First-principles data

Within HSE06 hybrid DFT, orthorhombic bismuth orthotantalate [Pnna] is found to have a computed band gap of 4.47 eV. Measurements on BiTaO4 (phase not stated) find a band gap of 2.7 eV.